compound & symmetry & method & result \\
\hline
cesium plutonium sulfide (Cs4PuS4) & I-42m & r2SCAN+rVV10 & spacing between the uppermost valence band and the next one of like spin 0.00 eV \\
La8Y2In & C2/m & r²SCAN & calculated energy band gap 0.0 eV \\